{"formula": "Sb2Se2Te", "sg": "R-3m, no. 166", "xc": "r²SCAN", "calculated widest gap in the density of states around E_F [eV]": 0.496, "calculated electronic gap between occupied and empty levels [eV]": 0.496}
{"formula": "Cd2Hg3ZnSe6", "sg": "P3m1, no. 156", "case": "substitutional Br on the Se site (BrSe) (next to 1 Cd and 3 Hg), 1 of 24 replaced", "xc": "HSE06", "calculated widest gap in the density of states around E_F [eV]": 0.399, "calculated electronic gap between occupied and empty levels [eV]": 0.000}
{"formula": "WSe2", "case": "sheet", "xc": "HSE06", "calculated widest gap in the density of states around E_F [eV]": 1.948, "calculated electronic gap between occupied and empty levels [eV]": 1.948}
{"formula": "FeTi2O5", "sg": "P-1, no. 2", "case": "substitutional S on the O site (SO) (next to 2 Fe and 2 Ti), 1 of 20 replaced", "xc": "HSE06", "remark": "doubtful", "calculated widest gap in the density of states around E_F [eV]": 1.689}